First-principles data

With transition-state theory on rev-vdW-DF2//r²SCAN+rVV10, we obtain for the reaction OH* + PhSH → SPh* + H2O (PhSH = benzenethiol) on model SiOCH: methylated a-SiO2, 2.8 Si-CH3 nm⁻², 1.4 OH nm⁻² (surface cell area 1.45 nm², p = 10 Pa) (remark: this method missed its lab check on sticking probabilities; one patch of a glass that a learned potential made; the slab may have a lower form) a log10(net TOF / s⁻¹) at 150 °C, without competing reactions of -13.2, a log10(net TOF / s⁻¹) at 250 °C, without competing reactions of -10.9, a log10(net TOF / s⁻¹) at 350 °C, without competing reactions of -9.3 and a log10(net TOF / s⁻¹) at 450 °C, without competing reactions of -8.1.

With HSE06 on r²SCAN geometries, we obtain for an O atom (bonded to 1 In, 1 Ga and 1 Zn; 2.52 Å from the defect) at interstitial H (charge +1; as a hydroxyl; nearest metals Zn at 2.3 Å, Zn at 2.3 Å, Zn at 2.5 Å, In at 2.6 Å and Ga at 2.9 Å) in amorphous InGaZnO4 (remark: such values missed their lab check; a learned potential made the glass) a ¹⁷O quadrupolar coupling constant C_Q of 5.60 MHz.